DFT results

[HISS] beta-Si3N4 (P6_3/m), native nitrogen interstitial (N_{i}), spin-polarized, total moment 1 μB at charge state 0 and 0 μB at charge state -1, not the lowest-energy structure but a metastable one at charge state 0 (remark: from an extrapolated curve; such barriers missed their lab check, and real ones can be far lower): hole capture barrier Eb (classical, CCD, initial charge state q = -1) = 0.12 eV
[DD-PBE0] O interstitial in an amorphous Ga-Zn mixed oxide (Ga:Zn = 1:1 by moles of metal), at a site where it rests at charge 0 as a peroxide ion, with O bonded to Zn at 1.99 Å, Ga at 2.01 Å, and O bonded to Ga at 1.89 Å, Fermi level at the conduction band minimum, against ½O2 (remark: a learned potential made the glass; not checked against measurements, and a related check on crystals missed; one site in one model; includes a lasting rearrangement of the glass): E_f (q = -2) = -2.67 eV
[r2SCAN meta-GGA] HfZrO4 (Cmmm), hydrogen interstitial (H_{i}) (remark: this charge state isn't settled): shortest H–Hf bond length, q = -2 = 1.91 Å, shortest H–Hf bond length, q = -3 = 2.03 Å
[HSE06 hybrid DFT] N dangling bond (back-bonded to two Si atoms) with added H near the Si3N4/Si(001) interface, d_int = 4.2 Å (in a-Si3N4, from interface #2) (remark: one site in one model): M_tot (spin) for charge state 0 = 0.00 Bohr magnetons
[LAK on r²SCAN geometries] amorphous InGaZnO4 of low density (5.24 g/cm³), In atom (bonded to 5 O; 2.59 Å from the defect) at interstitial H (charge +1; as a hydroxyl; nearest metals In at 2.6 Å, In at 2.6 Å, In at 2.9 Å, Ga at 3.1 Å and In at 3.1 Å) (remark: such values missed their lab check, which had only other elements; a learned potential made the glass): C_Q(¹¹⁵In) = 214 MHz
[rev-vdW-DF2//r²SCAN+rVV10] bare Ru(0001), reaction Ru(EtCp)2 → C14H17Ru* + H* (by C-H scission; Ru(EtCp)2 = bis(ethylcyclopentadienyl)ruthenium) at a full inhibitor layer of benzaldehyde (bound by benzaldehyde → C7H5O* + ½ H2; 2.5 per nm²), less one molecule per cell,, 1.57 nm² cell (remark: not checked against measurements): transition-state level, with the zero of energy at the separated reactants = -0.24 eV, energy barrier with respect to the adsorbed state = 0.80 eV, change in transition-state energy on inhibition, inhibited minus uninhibited, most favourable site on each surface = 1.59 eV, final-state energy with products adsorbed, relative to reactants at infinite separation = -0.77 eV
[DD-RSH-CAM] diamond cubic Si (Fd-3m), interstitial N (remark: a lower state may be missing; this method missed its lab check): transition level ε(1+/0) measured from the VBM = 0.49 eV, transition level ε(1+/0) measured down from the CBM = 0.60 eV, transition level ε(0/1-) measured from the VBM = 0.88 eV, transition level ε(0/1-) measured down from the CBM = 0.21 eV [measured: Si (Fd-3m): defect level below the conduction band = 0.142 eV (for N, donor, ion implanted at 625 C, possibly interstitial N)]
[r2SCAN meta-GGA] AlN (wurtzite), B content 25% of all cation sites, adjacent basal planes filled in turn by B, no external stress, supercell composition Al36B12N48: clamped static relative permittivity perpendicular to the c axis = 8.00, static relative permittivity εr along c at constant strain = 8.96
[HSE06 hybrid DFT] HfO2 (Pca2_1), carbon substituting for oxygen (C_{O}), charge -1, spin 1/2, on the O site with 4 Hf at a mean 2.18 Å, about C1 symmetry, nucleus: Hf with 6 O at 2.05 to 2.26 Å and 1 C at 2.13 Å, 2.13 Å from the atom with the most spin (remark: the electron may be partly the host's own; the isotropic part lacks core polarization): ¹⁷⁷Hf A-tensor eigenvalue of smallest magnitude = 3.59 MHz, principal component of A(¹⁷⁷Hf) with the second-largest magnitude = 4.46 MHz, hafnium-177 hyperfine interaction tensor eigenvalue farthest from zero = 12.2 MHz
[r²SCAN+rVV10] clean (111) surface of iridium, C atom (in C8H13Pt; bonded to 3 H and C) of the adsorbed product of the step Pt(MeCp)Me3 → Pt(MeCp)Me2* + Me*, 0.98 nm⁻² coverage (remark: the product may have lower forms): distance from C to its nearest bonded H neighbour = 1.09 Å, max. C-H bond distance = 1.11 Å, internuclear distance of the carbon-carbon bond = 1.47 Å, height z (z = 0 at the top heavy atom of the adsorbate-free surface) = 3.3 Å
[RPBE] MoSi2 (I4/mmm), Co on Si's site: m_loc(Co defect), sign relative to the total moment of the cell = 1.60 Bohr magnetons
[PBEsol ΔSCF on r²SCAN geometries] TiN(001)/a-HfO2/a-SiO2/TiN(001) with 1.7 nm⁻² of excess O, added O atom (bonded to 1 Ti at 2.02 Å and 2 Hf at 2.08 to 2.09 Å; 2.0 Å into the amorphous HfO2 from the electrode's outer plane) at interstitial O (2.0 Å into the amorphous HfO2 from the electrode's outer plane) in a stack (remark: atoms' shifts narrowly missed their lab check; one small model of the interface; includes a wider rearrangement of the stack; atoms move off their sites; the oxide's binding energies are probably too high): binding energy of the oxygen 1s core level from the Fermi energy, calibrated using one experimental line = 530.61 eV